First-principles data

r2SCAN gives NbRu4Ga3 [Pmmm] an interband ε2 (3 eV) of 23 and an interband ε2 (5 eV) of 11.
r2SCAN+rVV10 gives C10H6F3N [No. 19] a volume of 10 Å³/atom.
r2SCAN gives BaAg2Au9 [No. 166] a calculated band gap with spin-orbit coupling of 0.00 eV.
r2SCAN gives Cr2N [No. 162] a bulk over shear modulus of 1.34, a longitudinal sound speed of 7.48 km/s, a transverse sound speed of 4.58 km/s, a mean sound speed of 5.05 km/s, a Debye temperature of 692 K and a minimum lattice thermal conductivity of 2.0 W/(m K).
r2SCAN+rVV10 predicts that RhH2F6 [No. 15] has a volume of 11 Å³/atom.
r2SCAN+rVV10 predicts that C6H10Cl4N2Pt [No. 14] has an electrons per atom (filled shells, C 2p) of 2.9, a band centre from the valence band top (filled shells, C 2p) of -4.41 eV, an electrons per atom (filled shells, Cl 3p) of 5.4 and a band centre from the valence band top (filled shells, Cl 3p) of -1.26 eV.
r2SCAN+rVV10 predicts that NaBBr3 [No. 14] has a distance to the next valence band of 0.00 eV.
r2SCAN predicts that Sc3NbRh4 [No. 123] has a plasma frequency of 4.46 eV, a rms Fermi velocity of 4.51 ×10⁵ m/s, a resistivity times mean free path of 12.4 ×10⁻¹⁶ Ω m², a lowest plasma frequency of 3.85 eV, a highest plasma frequency of 5.48 eV and a resistivity times mean free path along best axis of 9.30 ×10⁻¹⁶ Ω m².
r2SCAN+rVV10 predicts that SrAs2 [No. 74] has a nearest neighbours (As–As) of 2.47 Å and a nearest neighbours (Sr–As) of 3.27 Å.
r2SCAN gives Ba3ScIrO6 [No. 167] a quadrupole coupling size (Sc) of 30.5 MHz, a highest NQR line (Sc) of 6.55 MHz, a field gradient Vzz (O) of 7.87 ×10²¹ V/m², a field gradient's asymmetry (O) of 0.11, a quadrupole coupling size (O) of 4.87 MHz and a highest NQR line (O) of 1.46 MHz.
r2SCAN predicts that AgTaP2O6(P2O7) [No. 19] has a nearest neighbours (P–O) of 1.46 Å, a nearest neighbours (Ta–O) of 1.92 Å and a nearest neighbours (Ag–O) of 2.42 Å.
r2SCAN+rVV10 predicts that AgVP2Se6 [No. 1] has an electrons per atom (filled shells, Ag 4d) of 9.9, a band centre from the valence band top (filled shells, Ag 4d) of -3.46 eV, an electrons per atom (filled shells, V 3d) of 3.7, a band centre from the valence band top (filled shells, V 3d) of -1.68 eV, an electrons per atom (filled shells, P 3p) of 3.0 and an electrons per atom (filled shells, Se 4p) of 4.4.
r2SCAN gives LaPd4Ag2 [No. 139] a states at the Fermi level per eV per atom of its element (La 5d) of 0.56, a states at the Fermi level per eV per atom of its element (La 4f) of 0.048, a states at the Fermi level per eV per atom of its element (Pd 4d) of 0.24 and a states at the Fermi level per eV per atom of its element (Ag 4d) of 0.072.
r2SCAN predicts that Ti2Pd8Au [No. 12] has a calculated band gap of 0.0 eV.
r2SCAN predicts that La2Al3Sn [Pmm2] has a states at the Fermi level per eV per atom of its element (La 5d) of 0.77, a states at the Fermi level per eV per atom of its element (La 4f) of 0.058, a states at the Fermi level per eV per atom of its element (Al 3p) of 0.18, a states at the Fermi level per eV per atom of its element (Sn 5s) of 0.007 and a states at the Fermi level per eV per atom of its element (Sn 5p) of 0.11.
r2SCAN predicts that CrPt6Ga [No. 123] has a resistivity times mean free path along worst axis of 9.38 ×10⁻¹⁶ Ω m² and a spin polarisation of current of -4 %.